cobalt disilicide (space group Fm3̄m), free-standing (110) nanofilm (thickness 1.13 nm), 6 atomic layers, with 5 H atoms/nm² adsorbed in an ordered layer on the top face by r²SCAN => adsorption height of H relative to the highest film atom 0.96 Å, minimum distance between adsorbed H and its nearest Co neighbor 1.63 Å, minimum distance between adsorbed H and its nearest Si neighbor 1.66 Å